Calculated properties

Ca$_{6}$PtO$_{8}$ [Fm$\bar{3}$m] / r2SCAN / mean on site force constant (Ca) 151 N/m / mean on site force constant (Pt) 538 N/m / mean on site force constant (O) 154 N/m